DFT results

1. Nb (niobium), diffusion of Nb-site Ga via Nb vacancies, path: the lowest for long-range travel: RPBE (remark: an unconfirmed saddle) migration barrier 0.57 eV
2. Ge (germanium), migration of the H interstitial, path: the lowest for long-range travel, charge +1: r²SCAN migration barrier 0.59 eV
3. GaN (gallium nitride), diffusion of Ga-site La via Ga vacancies, path: the lowest for long-range travel within one plane, charge -3: HSE06 (remark: not checked against measurements) migration barrier 2.78 eV
4. GaAs (gallium arsenide), migration of the Sn interstitial, path: the lowest for long-range travel, charge +2: HSE06 migration barrier 1.27 eV